DFT results

## hydroxylated monoclinic ZrO2 (-111) facet with 4.5 μ-OH groups per nm², Zr atom (in C2H6NZr; bonded to N, and to 4 O of the surface) of the adsorbed product of the step O-H* + (O)2Zr(NMe2)2* → (O)3Zr(NMe2)* + HNMe2 (earlier: Zr(NMe2)4 binds at O-H and loses NMe2 as HNMe2, then the grafted group loses NMe2 as HNMe2 to another O-H), coverage = 0.75/nm2
r²SCAN ΔSCF on r²SCAN+rVV10 geometries results
remark: its lab check passed, but had no case like this; its calibration, in a metal, may not carry over; the product may have lower forms; less sure for a transition metal in a compound
binding energy Eb of the zirconium 3d5/2 level with respect to the vacuum level of the surface without adsorbates (calibrated to one measured line): 184.98 eV

## α-cristobalite SiO2(101) with 4.9 Q³ silanols/nm², Zr atom (in C6H18N3Zr; bonded to 3 N, and to 2 O of the surface) of the adsorbed product of the step O-Zr(NEtMe)3* + NH3 → O-Zr(NH2)(NEtMe)2* + HNEtMe (earlier: Zr(NEtMe)4 binds at O-H and loses NEtMe as HNEtMe), coverage = 0.61/nm2
PBEsol ΔSCF on r²SCAN+rVV10 geometries results
remark: its lab check passed, but had no case like this; its calibration, in a metal, may not carry over; the product may have lower forms; less sure for a transition metal in a compound
binding energy Eb of the zirconium 3d5/2 level with respect to the vacuum level of the surface without adsorbates (calibrated to one measured line): 185.89 eV